{"compound": "Si3GeN4O2", "space_group": "P1", "method": "DFT (PBEsol)", "theoretical band gap [eV]": 4.19}
{"compound": "Cs2Au2I5Cl", "space_group": "I4mm", "method": "DFT (PBEsol)", "theoretical band gap [eV]": 0.40}